DFT results

a mean-field microkinetic model on r2SCAN+rVV10//rev-vdW-DF2 (worse than guessing on published processes) predicts that thermal ALD of rhodium films on Rh(111) from RhF₆, with N₂H₄ as the second reactant (doses: 10 Pa for 2 s then 100 Pa for 10 s, with 5 s purges) (remark: this model missed its lab check; saturation is unsure, as dense layers rebuild the surface; the slab's lower magnetic state isn't used; self-limited growth; the outcome rests on a by-product's vapour pressure, which is very unsure) has a net per-cycle Rh growth at 200 °C of 0.51 atoms/nm².